{"formula": "AsGa5InP5", "sg": "Cm", "case": "neutral P_{Ga} (site 2 of 5), 36-atom supercell, elemental reference states", "xc": "DFT-r2SCAN", "energy of formation [eV]": 2.59}
{"formula": "Ge4Ni4Ti3Zr", "sg": "P-43m", "xc": "DFT-PBEsol", "K0 [GPa]": 158}
{"formula": "ordered ZnS0.75Se0.25", "sg": "Cm", "case": "neutral V_{S} (site 5 of 6), 32-atom supercell, elemental reference states", "xc": "r2SCAN+D3(BJ)-ATM", "remark": "doubtful: it includes the strain energy of another functional's geometry", "energy of formation [eV]": 4.41}
{"formula": "BiRhSe", "sg": "P213", "case": "(001) surface plane, 12.6 Å thin film", "xc": "vdW-DF-cx", "E_vac − E_CBM [eV]": 4.48}
{"formula": "Ba3O9W2", "sg": "R-3c", "case": "Ir_{W}, on 1 of 4 sublattice sites", "xc": "PBE0", "calculated ε(lowest unoccupied) − ε(highest occupied) [eV]": 3.318, "total magnetization of the cell [μ_B]": 3}
{"formula": "CoSc2Si2", "sg": "C2/m", "case": "Bi_{Si} (next to 1 Co, 7 Sc and 1 Si), with 8.33% bismuth", "xc": "DFT-r2SCAN", "electronic density of states near the Fermi level (within about 0.4 eV) [states/eV per atom]": 0.628}
{"formula": "Ti3Fe5RuGe3", "sg": "Imm2", "xc": "DFT-PBEsol", "volume per atom [Å^3/atom]": 12.0}
{"formula": "SrAu2Sn2", "sg": "P21/m", "case": "(010) surface, 9.2 Å film", "xc": "MS-PBEl", "remark": "doubtful: it includes the strain energy of another functional's geometry", "surface energy per unit area [J/m^2]": 0.65}
{"formula": "LaI3", "sg": "Cmcm", "case": "sheet, 2 layers", "xc": "r2SCAN+D3(BJ)", "energy of cleavage [J/m^2]": 0.24}
{"formula": "Fe", "sg": "P6/mmm", "case": "(10-10) surface, 4.5 Å film", "observed": "Fe (Im-3m): mean surface energy = 2.1 J/m² (generally measured just below the melting point)", "xc": "DFT-PBEsol", "surface energy per unit area [J/m^2]": 2.84}
{"formula": "CdAt2", "sg": "P-3m1", "xc": "DFT (LDA)", "calculated bandgap energy [eV]": 1.15}
{"formula": "U2FeS5", "sg": "C2/c", "xc": "DFT (LDA)", "electronic density of states near the Fermi level (within about 0.4 eV) [states/eV per atom]": 1.505, "spin polarisation near the Fermi level [%]": 55.30, "largest local spin magnetic moment μ_spin [μ_B]": 1.412}
{"formula": "Al5CoTa", "sg": "P4/mmm", "case": "Cu_{Co}, on 1 of 4 sublattice sites", "xc": "vdW-DF-cx", "remark": "doubtful: it includes the strain energy of another functional's geometry", "substitution energy E_sub [eV]": 1.37}
{"formula": "HfNi4Si4Ti2Zr", "sg": "Cm", "xc": "BLYP", "electronic density of states near the Fermi level (within about 0.4 eV) [states/eV per atom]": 0.672}
{"formula": "AlMg3Pt2Y3", "sg": "P31m", "case": "Hf_{Y}, on 1 of 9 sublattice sites", "xc": "DFT-r2SCAN", "electronic density of states near the Fermi level (within about 0.4 eV) [states/eV per atom]": 0.623}
{"formula": "AgCuAu2Sn2", "sg": "Immm", "case": "(001) surface, 6.8 Å film", "xc": "DFT (LDA)", "remark": "doubtful", "E_vac − EF [eV]": 4.66}